According to PBEsol, Sr3FeNb2O9 (space group P-3m1) (remark: without LO-TO splitting) has a highest zone-center phonon of 791 cm⁻¹.
At the LDA level, Hf3Mn2Ag (space group P4/mmm) (remark: without LO-TO splitting) shows a highest zone-center phonon of 245 cm⁻¹.
According to SG4, Ba2SrWS6 (space group C2/m) (remark: without LO-TO splitting) has a highest zone-center phonon of 422 cm⁻¹.
At the HSE06+D3(BJ) level, C4F12O5Sb2 (space group C2/c) (at 4 gigapascals) (remark: without LO-TO splitting) shows a highest zone-center phonon of 1716 cm⁻¹.